DFT results

At the DFT (LDA) level, a (1 1 0) slab of ZrPtSi [F-43m] (10.8 Å film) (remark: doubtful: it includes the strain energy of another functional's geometry) shows a surface energy of 2.4 J/m².

According to DFT-PBE, a (11-20) slab of CoZnTe₂ [R3m] (6.2 Å film) (remark: doubtful: it includes the strain energy of another functional's geometry) has a surface energy of 0.2 J/m².

According to PET-OMAD-S (machine-learned potential), the (11-20) surface of PbSnSSe [R3m] (4.2 Å film) has a surface energy of 0.2 J/m².

At the optB88-vdW level, a (11-20) slab of BaCaF₄ [R-3m] (6.2 Å film) (remark: doubtful: it includes the strain energy of another functional's geometry) shows a surface energy of 0.6 J/m².